DFT results

Calculations on KNaO (P4/nmm) with r2SCAN yield a shear modulus of 19 GPa and a Young's modulus of 50 GPa. With r²SCAN+rVV10, we obtain for cadmium gallium selenide (Cd2Ga2Se5) (P2_1) a volume of 25.7 Å³/atom. Calculations on ZnAl2Te4 (I-4) with G₀W₀@r²SCAN yield a theoretical band gap by G0W0 of 2.96 eV. With r2SCAN, we obtain for ZrNi2Zn3 (Imm2) a magnetic moment of 0.00 μB/atom.